Calculated properties

| formula | space group | system | theory | result |
|---|---|---|---|---|
| Ca2NiCoN2 | P42/mnm | - | DFT-PBEsol | density 4.38 g/cm³; energy above competing phases -6 meV/atom; states at Fermi level 0.51 per eV per atom |
| InThMo2N5 | P21/m | - | DFT (r2SCAN) | density 7.29 g/cm³; energy above competing phases 83 meV/atom; cohesive energy 5.62 eV/atom; states at Fermi level 0.20 per eV per atom |
| CuHgO2 | Imma | - | r2SCAN+rVV10 | density 8.63 g/cm³; cohesive energy 3.23 eV/atom |
| ScTi3O6 | C2/m | - | r2SCAN+U | density 4.11 g/cm³; energy above competing phases 18 meV/atom |
| Pd2Se3 | P63/mmc | no spin | r2SCAN+rVV10 | density 7.92 g/cm³; cohesive energy 3.69 eV/atom; states at Fermi level 0.544 per eV per atom |
| VS2F | Cmcm | - | r2SCAN+rVV10 | density 3.09 g/cm³; cohesive energy 4.54 eV/atom; states at Fermi level 0.025 per eV per atom |
| Bi2ZnFeTe5 | Cm | - | r2SCAN+rVV10 | density 6.86 g/cm³ |
| MnGa3O6 | C2/c | - | r2SCAN+U | density 5.64 g/cm³; energy above competing phases 63 meV/atom |
| Sc4Mg3Ag3 | P4mm | - | DFT (r2SCAN) | density 4.59 g/cm³; energy above competing phases 13 meV/atom; states at Fermi level 0.76 per eV per atom |
| Y3Ni6N | P21/m | - | DFT (r2SCAN) | density 6.83 g/cm³; energy above competing phases 258 meV/atom; cohesive energy 4.92 eV/atom; states at Fermi level 0.53 per eV per atom |
| Mg2ScTi2VN6 | P3m1 | - | DFT-PBEsol | density 4.67 g/cm³; energy above competing phases 32 meV/atom; states at Fermi level 0.25 per eV per atom |
| Mn3Ni | P63/mmc | - | DFT (r2SCAN) | density 7.16 g/cm³; energy above competing phases 23 meV/atom; cohesive energy 3.71 eV/atom; states at Fermi level 0.43 per eV per atom |
| V2O | C2/m | - | DFT (r2SCAN) | density 6.05 g/cm³; energy above competing phases -1 meV/atom; cohesive energy 5.60 eV/atom |
| Pt2GaSe5F | P21/m | - | r2SCAN+rVV10 | density 7.58 g/cm³; energy above competing phases 45 meV/atom; cohesive energy 4.11 eV/atom |
| BaLaO2 | P-3m1 | - | DFT (r2SCAN) | density 5.72 g/cm³; energy above competing phases 85 meV/atom; cohesive energy 5.83 eV/atom; states at Fermi level 0.26 per eV per atom |
| K2Na2VMo3O12 | P4mm | - | DFT (r2SCAN) | density 4.73 g/cm³; cohesive energy 5.24 eV/atom; states at Fermi level 0.20 per eV per atom |
| Sr4O2(SO4)S | P1 | - | DFT (r2SCAN) | density 3.92 g/cm³ |
| Ca4P2Te | I-42d | - | DFT (r2SCAN) | density 3.22 g/cm³; energy above competing phases 8 meV/atom; cohesive energy 3.98 eV/atom |
| CaMnHf2Se6 | C2/m | - | DFT (r2SCAN) | density 6.01 g/cm³; energy above competing phases 58 meV/atom; cohesive energy 4.85 eV/atom |
| PdTiS2 | P21/m | - | r2SCAN+rVV10 | density 5.21 g/cm³; energy above competing phases 83 meV/atom; cohesive energy 4.97 eV/atom; states at Fermi level 0.12 per eV per atom |
| BaNiO2 | Cmcm | - | r2SCAN+U | density 6.03 g/cm³ |
| La3RuGe2 | Pnma | - | DFT (r2SCAN) | density 6.90 g/cm³; energy above competing phases 22 meV/atom; cohesive energy 5.09 eV/atom; states at Fermi level 0.57 per eV per atom |
| SrMn2Ge | Cmcm | - | DFT (r2SCAN) | density 5.10 g/cm³; energy above competing phases 83 meV/atom; cohesive energy 3.38 eV/atom; states at Fermi level 0.42 per eV per atom |
| BiMnRhSe4 | P21/c | - | r2SCAN+rVV10 | density 7.38 g/cm³; energy above competing phases 72 meV/atom; cohesive energy 3.78 eV/atom |